I on the Te site (4-fold site) in orthorhombic Sc₃Te₄ (scandium telluride) in Pbam, No. 55 (1 in 16) was studied in LDA (remark: doubtful: it includes the strain energy of another functional's geometry), where its substitution energy E_sub equals -0.27 eV. In on the Ga site in trigonal HfTaGaC (hafnium tantalum gallium carbide) in P3̄m1, No. 164 (1 in 8) was studied in optPBE-vdW (remark: doubtful: it includes the strain energy of another functional's geometry), where its substitution energy E_sub equals 0.59 eV.